Calculations on the reaction Si-O + H2O → Si-OH + H-O of one molecule with one Si-O bond in FSG (SiOF) with 7 at.% F (modeled as Si$_{36}$F$_{8}$O$_{68}$) (scission of a representative 1.62 Å bond, with 4 O around the attacked silicon and 2 Si subtending 135° at the leaving oxygen) with PBE0-D3(BJ) on r2SCAN+rVV10 geometries (remark: barely checked against measurements; the glass is a bond-switching model; probably about 0.2 eV too low, to judge by coupled cluster on molecules) yield a saddle-point energy (isolated molecule + pristine glass taken as zero) of 1.40 eV and an energy barrier relative to the most stable pre-reaction complex at the bond of 1.79 eV.
Calculations on an O atom (bonded to 2 In and 1 Zn at 1.99 to 2.09 Å) in low-density amorphous InGaZnO$_{4}$ (5.24 g/cm³) (defect-free, melt-quenched sample 7) with r2SCAN with semicore states (remark: such values missed their lab check; a learned potential made the glass) yield a ¹⁷O QCC (C_Q) of 5.16 MHz.
Calculations on bis(cyclopentadienyl)dihydridomolybdenum adsorbed on a full inhibitor layer of aniline (bound by aniline → C6H6N* + ½ H2; 2.6 per nm²) on bare Mo(110) slab (cell footprint 1.54 nm²) with optB88-vdW//r2SCAN+rVV10 (remark: not checked against measurements) yield an energy change on adsorption of the intact molecule (negative if bound) of -0.86 eV.
With r2SCAN on r2SCAN+rVV10 geometries, we obtain for a Sn atom (in C6H20HfN3O3Sn; bonded to O and 3 N) of the adsorbed product of the step Hf-O-H* + Sn(NMe2)4 → Hf-O-Sn(NMe2)3* + HNMe2 (earlier: HfCl4 binds at O-H and loses Cl as HCl, then H2O replaces the grafted group's Cl with OH, releasing HCl (three times)) on α-cristobalite SiO2(101) with 4.9 single silanols per nm² (coverage 0.61 per nm²) (remark: the product may have lower forms) a Sn Bader charge (ground state) of 2.12 e, a Sn Bader charge (core-hole state, incl. hole charge) of 2.33 e and an adsorbate Bader electron gain in the core-hole state (overstates charge transfer) of 0.10.